Computed values

Formula; Space group; System; Theory; Remark; Result
wurtzite BeO; -; Hf substitutional on Be (Hf_Be), +2 charge state, excluding phonon scattering by free carriers, isotropic average; PBEsol (partly with r²SCAN force constants) + T-matrix and Boltzmann transport; "the same calculation in r2SCAN missed its lab check on dopants that give free carriers; the defect's scattering is probably a little low; rough, as a distortion around the defect is nearly unstable"; "lattice thermal conductivity κ_L (300 K, 1e17 defects/cm³) 369 W/(m K); phonon thermal conductivity at 300 K and a defect density of 1 × 10¹⁸ cm⁻³ 355 W/(m K); lattice thermal conductivity at 300 K for a defect concentration of 1 × 10¹⁹ cm⁻³ 292 W/(m K); k_ph (300 K, defect conc. 1e20 cm⁻³) 128 W/(m K); κ_ph (T = 300 K, n_def = 1 × 10²¹ cm⁻³) 25.4 W/(m K)"
4H-SiC; -; interstitial O atom (O_i), 4H structure, charge state -2, orientationally averaged, electron-phonon scattering not included; r²SCAN + T-matrix and Boltzmann transport; "this method missed its lab check on dopants that give free carriers; the defect's scattering is probably a little low"; "lattice thermal conductivity κ_L (300 K, 1e17 defects/cm³) 428 W/(m K); phonon thermal conductivity at 300 K and a defect density of 1 × 10¹⁸ cm⁻³ 425 W/(m K); lattice thermal conductivity at 300 K for a defect concentration of 1 × 10¹⁹ cm⁻³ 394 W/(m K); k_ph (300 K, defect conc. 1e20 cm⁻³) 267 W/(m K); κ_ph (T = 300 K, n_def = 1 × 10²¹ cm⁻³) 114 W/(m K)"
wurtzite AlN; -; interstitial Fe atom (Fe_i), neutral defect with 2 unpaired electrons, concentration 1 × 10²⁰ cm⁻³, directionally averaged; r²SCAN + T-matrix and Boltzmann transport; "this method missed its lab check; leaves out scattering by the defect's spin or reorientation"; κ_L (300 K, massless defect, IFC perturbation only) 187 W/(m K)
diamond cubic Si; Fd-3m; Mn on Si's site, neutral, 3 unpaired electrons; r²SCAN + T-matrix and Boltzmann transport; "this method missed its lab check; leaves out scattering by the defect's spin or reorientation; rough, as it's largely extrapolated to long waves; rough, as its electronic state depends on the k-points; sensitive to a small gap between the defect's levels"; κ_ph (T = 300 K, n_def = 1 × 10²¹ cm⁻³) 9.14 W/(m K)